First-principles data

* Hf₆Bi₂As (P-62m, no. 189): HISS+SOC calculated bandgap energy 0.00 eV
* C₁₂H₄N₂Se₂ (P-1, no. 2): r²SCAN+D3(BJ) calculated bandgap energy 0.49 eV
* PbAs₄Se₇ (P-3m1, no. 164): SCAN+rVV10 calculated bandgap energy 0.51 eV
* Hf₂Ni₃CuGa₂ (P3m1, no. 156), ε_[0001] = +0.75%, uniaxial: PBEsol calculated bandgap energy 0.00 eV
* Cd3Hg5S7Se (P3m1): MS2 calculated bandgap energy 0.00 eV
* Sr₃Ag₂Zn₂As₄ (P-3m1, no. 164): M06-SX calculated bandgap energy 0.00 eV
* TiIr2Ga (I4/mmm), -1% uniaxial strain along [001]: HSE12s calculated bandgap energy 0.00 eV
* NaSrSb (P6₃/mmc, no. 194), uniaxial [1-100] strain of +1%, laterally clamped: TPSSh calculated bandgap energy 0.29 eV
* La₃Ni₂S₆ (I4/mmm, no. 139), under biaxial strain of +2.4% in the (001) plane: rMS-RPBEl calculated bandgap energy 0.00 eV
* Ba2SiTeSe3 (P21/m): PBEsol calculated bandgap energy 1.72 eV
* NaNbSe2 (P-6m2), on the lattice of NaNbS2: LDA calculated bandgap energy 0.46 eV
* LaPdCuCd (R3m, no. 160): LDA (VWN) calculated bandgap energy 0.00 eV
* Sr₃PbSn₂O₉ (P-3m1, no. 164): optPBE-vdW calculated bandgap energy 0.45 eV
* Ti₂Cl₃Br₃ (Amm2, no. 38), under biaxial strain of +1.5% in the (010) plane: HSE06+D3(BJ) calculated bandgap energy 1.61 eV
* MgHgZn₄Te₆ (P3m1, no. 156): DD-r²SCANH calculated bandgap energy 1.46 eV
* Nb4Ir4Ga2BiSb (I-4), +4.5% shear strain between [110] and [001]: r²SCANh+SOC calculated bandgap energy 1.09 eV
* C₂₆H₈F₄N₄S₂ (P2₁/c, no. 14), P = 1.5 GPa: r2SCAN calculated bandgap energy 0.39 eV
* Ti₂Cu₂WRu₃ (P4mm, no. 99): PBEsol calculated bandgap energy 0.00 eV
* SnGeSe₂ (Pmn2₁, no. 31), ε_[100] = -0.5%, uniaxial: r2SCAN calculated bandgap energy 0.76 eV
* MoNi₃ (Pmmn, no. 59), under biaxial strain of +2.4% in the (001) plane: HSEsol calculated bandgap energy 0.00 eV
* Zr3S3Se2Te (P3m1): sX-LDA calculated bandgap energy 0.00 eV
* Fe2Pt5Ni3 (C2/m): PBEsol calculated bandgap energy 0.00 eV
* TiRuRhAl (F-43m, no. 216), under biaxial strain of +2.4% in the (110) plane: HSE06 (remark: doubtful) calculated bandgap energy 0.22 eV
* Cu₂ZnSnS₄ (Pmn2₁, no. 31), under biaxial strain of -1.2% in the (010) plane: HSE06 calculated bandgap energy 1.45 eV